CaTeO3 [P21] was studied in r2SCAN, where its electronic part of the relative permittivity at the r²SCAN level equals 3.28.
Within r²SCAN+rVV10, Pd2LaGeSb [P4/nmm] is found to have a B0 of 115 GPa.
Within Boltzmann transport at a constant relaxation time (r²SCAN's bands fitted to HSE06's, with spin-orbit coupling), Zn2Si2SbAs3 [C2] (temperature: 600, bands: hse06, doping: 20) is found to have a p-type Seebeck coefficient S (CRTA, p = 10²⁰ cm⁻³, T = 600 K) of 176 μV/K, a hole conductivity effective mass m*c (p = 10²⁰ cm⁻³, T = 600 K) of 0.46 m_0, a p-type Fermi surface complexity factor Nv*K* at 10²⁰ cm⁻³ and 600 K of 2.5, a (S²σ)_max for hole doping (CRTA, τ = 10 fs, T = 600 K) of 25.7 μW/(cm K²), a (S²σ)_max for hole doping along the highest-PF axis (CRTA, τ = 10 fs, T = 600 K) of 31.5 μW/(cm K²) and a p-type power factor anisotropy at 600 K (best-axis peak over worst-axis value at the same doping) of 1.4.
Within r2SCAN, CdIrSc2 [P4/mmm] is found to have a crystal density of 8.56 g cm⁻³, an energy relative to competing phases of -2 meV per atom, a crystal binding energy relative to isolated atoms of 4.79 eV per atom and a DOS(EF) of 0.51 per eV per atom.
Mg3HgTe4 [I-42m] was studied in r2SCAN, where its cell volume per atom equals 34.2 Å³/atom.
In the lab, CaO (Fm-3m) shows a bulk modulus of 112.5 GPa (rock salt, single crystal, 298 K, adiabatic, ultrasonic pulse). rock-salt CaO [Fm-3m] was studied in r²SCAN+U+rVV10, where its B0 equals 120 GPa.
Within r²SCAN+U, a (201) slab of GaMnLaO5 [Pbam] is found to have an E_surf of 1.17 J m⁻².
Within r²SCAN+rVV10, a (10-1) slab of SrAs2S4 [P1] is found to have an E_surf of 0.33 J m⁻².